First-principles data

crystal, system, theory, substitution energy E_sub [eV]
chalcopyrite CuBSe₂, "selenium-site chlorine, 1 in 16", PET-OMat-S (machine-learned potential), 0.31